K2LiInP2 (Ibam); r2SCAN+rVV10; formation energy from the elements: -0.6 eV atom⁻¹
orthorhombic Ti₂HfN (Cmmm, #65); r²SCAN; theoretical E_gap: 0.0 eV
orthorhombic Ga₃Cu₄Nb₆ (P2₁2₁2₁, #19); r²SCAN; volume per atom: 15 Å³/atom
rutile magnesium fluoride; r2SCAN+rVV10; low-frequency dielectric constant: 5; vs expt.: static permittivity 5.1